Formula; Symmetry; Case; Theory; Density of electronic states g(E) within roughly 0.4 eV on either side of the Fermi level [states/eV per atom]
BaRh2SnAs; I4mm; P substituting for As, 1 in 5; DFT-HSE06; 0.347